Calculated properties

Q: What does PBEsol give for Zr substituting on the Al site at the (211) twin interface in the θ phase CuAl2 (one impurity atom per 0.74 nm²) (remark: not checked against measurements)?
A: The ΔE_seg for the lowest-energy segregation site, bulk CuAl2 substitutional reference (negative = attractive) is -0.47 eV.